When NbMn2 [P63/mmc] (j: 0.9, double counting: fixed, bands: r2scan, kelvin: 600) is calculated with r2SCAN+DMFT at 600 K with J = 0.9 eV and a fixed double counting, paramagnetic, the band gap of the paramagnetic state from DMFT is 0.0 eV, the largest long-time local moment (z component, paramagnetic DMFT) is 1.59 μB and the largest unscreened (instantaneous) local moment along one axis within DMFT is 2.62 μB.

When yttrium silicide (Y₅Si₂) [P1] is calculated with r2SCAN, the ρ is 4.38 g/cm3, the decomposition energy ΔEd (compound minus competing phases) is 59 meV atom⁻¹, the cohesion energy is 4.82 eV per atom and the DOS(EF) is 0.57 per eV per atom.